{"compound": "the reaction cyclo[C(CH3)(SiCl2)CHCHCHCH]* → (MeCp)* + SiCl2* on Si-terminated HfSi(210) (axes b < c < a)", "method": "rev-vdW-DF2", "length of the breaking C-Si bond in the transition state [Å]": 3.14, "abs(ν_imag) at the TS, rigid slab [cm⁻¹]": 21, "q_Bader(ads) at the TS [e]": -1.15, "ZPE(TS) − ZPE(reactant state) [eV]": -0.03}